DFT results

SrRhGa6 in P4/mmm, neutral Ga vacancy (9-fold site), 32-atom cell, from the pure elements by MACE-MPA-0 (machine-learned potential) => defect formation enthalpy ΔHf 1.57 eV
CuAl4 in R-3m by PET-OMAD-S (machine-learned potential) => Hill-averaged shear modulus GH 29.61 GPa, E_VRH 79.09 GPa, elastic stiffness coefficient c11 122.0 GPa, elastic stiffness coefficient c12 51.60 GPa, elastic stiffness coefficient c13 61.66 GPa, elastic stiffness coefficient c33 129.4 GPa
InAlSe2 in P-1 by DFT-HSE06 => effective mass of electrons 0.26 m_0
Sr7CaRu4Ga4 in R3m by DFT-PBEsol => DOS within ~0.4 eV of EF 0.690 states/eV per atom, mixing energy relative to Sr₂RuGa and Ca₂RuGa in the R3m structure 0.689 meV per atom